Simulation summary

[HSE06+D3] ScCo2 (space group Fd-3m) (remark: in its own antiferromagnetic order): total magnetic moment per atom = 0.00 μB per atom